Computed values

Al₅As₂Sb₃ (R3̄m) / DFT-PBEsol / compression modulus: 74 GPa
MgPbCdCuTe₄ (P2/m) / DFT-PBEsol / compression modulus: 43 GPa
SrCaNBr (R3m) / PET-MAD-S 1.6 (machine-learned potential) / compression modulus: 52 GPa
Ba₃TiSn₂O₉ (P3̄m1) / PET-MAD-S 1.6 (machine-learned potential) / compression modulus: 160 GPa
Ca₂BiSb₂ (Immm) / DFT (r2SCAN) / compression modulus: 45 GPa
Ba₂TiSnS₆ (R3̄) / DFT (LDA) / compression modulus: 76 GPa
GaBP2 (P3m1) / PET-OMAD-S (machine-learned potential) / compression modulus: 106 GPa
HgAl₄Sb₄S (R3m) / PET-OMat-S (machine-learned potential) / compression modulus: 47 GPa
TlAu₂Sb (R3̄m) / PET-OMAD-S (machine-learned potential) / compression modulus: 61 GPa
MoNi₂Si₂ (P4/mbm) / DFT-PBEsol / compression modulus: 231 GPa
Cu₂AgSn₂ (P3̄m1) / PET-OMAD-S (machine-learned potential) / compression modulus: 79 GPa
LaCuSb (I4₁md) / MACE-MPA-0 (machine-learned potential) / compression modulus: 67 GPa
Cd₅S₂Te₃ (Imm2) / Stillinger-Weber (force field) / compression modulus: 49 GPa
YZrB4 (P6/mmm), 1 + 1 superlattice / MACE-MPA-0 (machine-learned potential) / compression modulus: 224 GPa
In₃GaS₃Se₃ (R3) / SevenNet-l3i5 (machine-learned potential) / compression modulus: 62 GPa
Hg₆S₃Se₂Te (R3m) / PET-OMat-S (machine-learned potential) / compression modulus: 42 GPa
MgZn₃Se₂Te₂ (Cm) / DFT-PBEsol / compression modulus: 51 GPa
MgBe₄S₂Se₃ (Imm2) / DFT-PBEsol / compression modulus: 77 GPa
Na₃BiSe₄ (Cmmm) / PET-OMAD-S (machine-learned potential) / compression modulus: 29 GPa
Ca₂HgO₂Cl₂ (C2/m) / DFT (LDA) / compression modulus: 63 GPa
LaAgCdP₂ (P3m1) / DFT-PBEsol / compression modulus: 83 GPa
Co₈N (Fm3̄m) / DFT-PBEsol / compression modulus: 249 GPa
In2AlNAs2 (I-4m2) / PET-OMat-S (machine-learned potential) / compression modulus: 70 GPa
WMo₂C₃ (Cm) / PET-MAD-S 1.6 (machine-learned potential) / compression modulus: 292 GPa
HfTiInAl (P4mm) / PET-OMat-S (machine-learned potential) / compression modulus: 99 GPa
Au₂HgCl₃I (P1) / DFT-PBEsol (remark: doubtful: it relaxed to a cell whose proportions differ from the given one's by over 8%) / compression modulus: 6 GPa
CuHg2GaTe3S (P1) / DFT-PBEsol / compression modulus: 52 GPa
Ba₂AuCu (Amm2) / PET-MAD-S 1.6 (machine-learned potential) / compression modulus: 29 GPa
LaCoAs (I4₁md) / DFT-PBEsol / compression modulus: 113 GPa
CdB₂GeO₆ (R3̄) / DFT-PBEsol / compression modulus: 159 GPa
Ga₂AlB₂P₅ (R3m) / PET-OMAD-S (machine-learned potential) / compression modulus: 101 GPa
RbLi₂BiCl₆ (R3̄) / PET-OMat-S (machine-learned potential) / compression modulus: 14 GPa